[r2SCAN] Fe2Pt in #194: product of resistivity and electron mean free path along the least favourable axis = 15.1 ×10⁻¹⁶ Ω m², spin polarization P of the electric current = 73 %
[r2SCAN] ScTaGe in #129: magnetization M = 0.19 μB per atom